1. InP (F-43m), in tension along [210], other stresses relaxed: DFT (r2SCAN) distance between the In-P neighbours that the load stretches most (at 12.5% tensile strain) 2.656 Å, distance between the In-P neighbours that the load stretches most (at 15% tensile strain) 2.684 Å, distance between the In-P neighbours that the load stretches most (at 17.5% tensile strain) 2.713 Å, distance between the In-P neighbours that the load stretches most (at 20% tensile strain) 2.743 Å, distance between the In-P neighbours that the load stretches most (at 22.5% tensile strain) 2.773 Å, distance between the In-P neighbours that the load stretches most (at 25% tensile strain) 2.798 Å